Formula, Symmetry, Method, Remark, Result
cubic Ag3AuCl4, P-43m, optB88-vdW, without LO-TO splitting, top optical phonon 205 cm-1
Ga4AlAs5, I-4, PET-MAD-S 1.6+D3(BJ) (machine-learned potential), -, elastic Debye temperature 334.1 K